| formula | space group | system | theory | volume [Å³ per atom] |
|---|---|---|---|---|
| tetragonal Co6FeMn | P4/mmm | (110)-plane biaxial strain: -1.6% | MEAM (force field) | 11.1 |